First-principles data

| Compound | Space group | Case | Functional | Aluminum-27 nuclear quadrupole coupling eQV_zz/h [MHz] | Atomic spin population (Voronoi partitioning) [electrons] |
|---|---|---|---|---|---|
| wurtzite AlN | P6$_{3}$mc | $\mathrm{Zr_{Al}}$-$\mathrm{Ge_{Al}}$ associate, charge -1, spin 1/2, about Cs symmetry, nucleus: Al with 4 N at 1.85 to 1.90 Å, 3.34 Å from the atom with the most spin, mean of 2 alike | PBEsol on HSE06 geometries | -2.24 | 0.007 |